We ran HSE06 hybrid DFT on a nitrogen-on-oxygen substitution complexed with a hafnium-on-yttrium substitution in cubic yttrium oxide (Ia-3) (charge -1, spin 1/2, on the Y site with 6 O at a mean 2.28 Å, about C1 symmetry, nucleus: Y with 6 O at 2.24 to 2.36 Å, 3.8 Å from the atom with the most spin) (remark: hardly checked against measurements for such a metal; the orbital term is left out, and may be large; the isotropic part lacks core polarization) and found that its ⁸⁹Y isotropic hyperfine coupling constant is -28.2 MHz and its ⁸⁹Y uniaxial hyperfine constant (A∥ − a_iso)/2 is -3.16 MHz.